Within r2SCAN, LiPt2Be (P4/mmm) is found to have a phonon-limited resistivity at 300 K of 3.1 μΩ cm.
SnPtRh (Pnma, No. 62) was studied in r2SCAN, where its density equals 14.10 g/cm³, its energy above competing phases equals 32 meV/atom, its cohesive energy equals 5.16 eV/atom and its states at Fermi level equals 0.52 per eV per atom.
Nb4ErC5 (R-3m, No. 166) was studied in anisotropic Eliashberg theory in r²SCAN, where its superconducting temperature by anisotropic Eliashberg theory in r2SCAN equals 16.6 K.
Within r2SCAN, LiRuAl2 (Fm-3m) is found to have a least plasma energy over polarisations of 6.59 eV, a share of sunlight that a flat surface absorbs of 30 %, a plasmonic quality −ε1/ε2 at 633 nm of 0.41, a reflectance at 633 nm of 61 %, a transmittance of daylight through a film 10 nm thick of 25 % and a contrast of the reflectance between polarisations at 633 nm of 0 points.